Q: What does DFT-r2SCAN give for tetragonal AlPd5Sb [P4/mmm]?
A: The Pd–Al nearest-neighbor distance is 2.50 Å, the first-neighbor distance r(Pd–Pd) is 2.83 Å and the Pd–Sb nearest-neighbor distance is 2.83 Å.

Q: What does DFT-r2SCAN give for tetragonal Cu2GaIr [P4/mmm]?
A: The first-neighbor distance r(Cu–Cu) is 2.57 Å and the Ir–Ga nearest-neighbor distance is 2.57 Å.

Task: estimate the r2SCAN+rVV10 result for rhombohedral AgBi2Rb5 [R-3m].
Answer: Ag–Bi nearest-neighbor distance 2.74 Å, Rb–Bi nearest-neighbor distance 3.69 Å, Rb–Ag nearest-neighbor distance 3.73 Å and first-neighbor distance r(Rb–Rb) 3.91 Å

Task: estimate the DFT-r2SCAN result for monoclinic CaK2O4Rh [P2/m].
Answer: Rh–O nearest-neighbor distance 2.03 Å, Ca–O nearest-neighbor distance 2.29 Å and K–O nearest-neighbor distance 2.60 Å